First-principles data

Ba4CoAu (C2/m) | DFT-r2SCAN | mean distance from the Co site to its 6 nearest neighbours: 3.045 Å
V2CoS6 (C2/m, #12) | r2SCAN+D3(BJ) | mean distance from the Co site to its 6 nearest neighbours: 2.260 Å
Co2TaN3 (C2/m) | DFT-r2SCAN | mean distance from the Co site to its 6 nearest neighbours: 2.064 Å
AlCoCa2O6 (C2/m, #12) | DFT-r2SCAN | mean distance from the Co site to its 6 nearest neighbours: 1.852 Å
CoGeF4 (C2/c, #15) | DFT-PBEsol | mean distance from the Co site to its 6 nearest neighbours: 2.040 Å
Na2AlCoO4 (P2/m) | DFT-r2SCAN | mean distance from the Co site to its 6 nearest neighbours: 1.946 Å